Simulation summary

[PBEsol on HSE06 geometries] wurtzite zinc oxide, V_Zn-Sn_Zn pair, charge +2, spin 1, about Cs symmetry, nucleus: Zn with 4 O at 1.94 to 2.00 Å, 2.0 Å from the atom with the most spin, mean of 2 alike (remark: the isotropic part lacks core polarization): isotropic hyperfine coupling constant of ⁶⁷Zn = -8.10 MHz, Zn-67 anisotropic HFCC A_dip (A∥ = A_iso + 2A_dip) = -1.07 MHz